Computed values

At the TASK level, an O vacancy with added N near the interface of SiO2 on Si3N4 (z = 0.2 Å into amorphous Si3N4, with z = 0 at interface 1) (remark: one site in one model; one charge is only metastable; the same calculation in HSE06 missed its lab check) shows a (+1/0) charge transition level above the VBM of amorphous Si3N4 of -1.40 eV.

According to rev-vdW-DF2 on r2SCAN+rVV10 geometries, one Kr atom in SiO2 (amorphous, low density) (remark: not checked against measurements; the glass is a bond-switching model) has a median activation energy of permeability for 5 model cells (peak of the lowest-barrier path across the glass, gas-phase reference) of 0.23 eV and a median migration energy Em of 5 model cells (deepest site to the peak of the lowest-barrier path across the glass) of 0.51 eV.